Task: estimate the DFT (PBEsol) result for SnSi2Ge3 (Imm2) (+2.4% biaxial strain in the (001) plane, other dimensions held).
Answer: lowest optical-branch frequency at the BZ center (negative for an imaginary mode) 67.40 cm-1

Task: estimate the SevenNet-l3i5 (machine-learned potential) result for rhombohedral ZnTiCTe (No. 160).
Answer: lowest optical-branch frequency at the BZ center (negative for an imaginary mode) 78.27 cm-1

Task: estimate the RPBE result for hexagonal Na3Sb (+0.8% isotropic strain within the (0001) plane).
Answer: lowest optical-branch frequency at the BZ center (negative for an imaginary mode) 40.35 cm-1

Q: What does MACE-MPA-0 (machine-learned potential) give for orthorhombic Pt3Fe2Ni (No. 25)?
A: The lowest optical-branch frequency at the BZ center (negative for an imaginary mode) is 55.33 cm-1.

Q: What does PET-MAD-S 1.6+D3(BJ) (machine-learned potential) give for trigonal ordered ZrS1.75Se0.25 (No. 156)?
A: The lowest optical-branch frequency at the BZ center (negative for an imaginary mode) is 20.00 cm-1.

Q: What does WC give for hexagonal close-packed Ru (-2.4% isotropic strain within the (11-20) plane)?
A: The lowest optical-branch frequency at the BZ center (negative for an imaginary mode) is 213.0 cm-1.

Q: What does SevenNet-l3i5 (machine-learned potential) give for orthorhombic Cu3ZnO4 (No. 25)?
A: The lowest optical-branch frequency at the BZ center (negative for an imaginary mode) is 54.31 cm-1.

Task: estimate the PET-OMAD-S (machine-learned potential) result for hexagonal Na6PBi (No. 187) (+2.25% (0001) biaxial strain, out-of-plane dimension fixed).
Answer: lowest optical-branch frequency at the BZ center (negative for an imaginary mode) 52.59 cm-1